With PET-OMAD-S (machine-learned potential), we obtain for Ti₂CuAl in Pmmm, orthorhombic a shear modulus (Hill average) of 39.53 GPa, a Young's modulus (Hill average) of 106.3 GPa, a Poisson's ratio (Hill average) of 0.344, a longitudinal speed of sound in a polycrystal of 5.625 km/s, a transverse speed of sound in a polycrystal of 2.740 km/s and an elastic Debye temperature of 374.2 K.

Calculations on Y₂Zn₆Ga in P3̄m1, trigonal with PET-MAD-S 1.6 (machine-learned potential) yield an elastic constant C44 of 40.89 GPa, a Poisson's ratio (Hill average) of 0.342, a longitudinal speed of sound in a polycrystal of 4.007 km/s, a transverse speed of sound in a polycrystal of 1.962 km/s and an elastic Debye temperature of 251.6 K.

Calculations on ZnTiF6 in Fm-3m (+3% biaxial strain in the (001) plane, other dimensions held) with r²SCAN50 yield a calculated band gap of 10.88 eV.

With HISS, we obtain for SiGe₄C in I4̄m2, tetragonal (at 3 gigapascals) a lowest optical phonon at the zone centre (negative if imaginary) of 95.83 cm⁻¹.

Calculations on Cs₂SnBr₂Cl₂I₂ in Fmmm, orthorhombic with PBEsol yield a highest zone-centre vibration of the computed cell of 271.6 cm⁻¹ and an energy of mixing from Cs2SnBr4I2 and Cs2SnCl4I2 in the I4/mmm structure of 2.496 meV/atom.

Calculations on InGa₂Si in Pmmm, orthorhombic with HSE12 (remark: doubtful: the k-mesh, or the interpolation on it, may be too coarse) yield a density of states within about 0.2 eV of the Fermi level of 0.364 states/eV per atom and a mean Fermi velocity of 9.681 10⁵ m/s.

Calculations on Ti₄GeSi in I422, tetragonal with r2SCAN yield a resistivity from phonons at 300 K (in the basal plane) of 38.44 μΩ cm, a resistivity from phonons at 300 K (along c) of 18.77 μΩ cm, an electron-phonon coupling constant λ of 0.258 and an electrons' mean free path at 300 K of 7.690 nm.

Calculations on La₃As₂O in Immm, orthorhombic with HISS yield a density of states within about 0.2 eV of the Fermi level of 0.246 states/eV per atom.